monoclinic Ga3P2Sb (space group Cm) / MACE-MPA-0 (machine-learned potential) / volume per atom 23.7 A^3/atom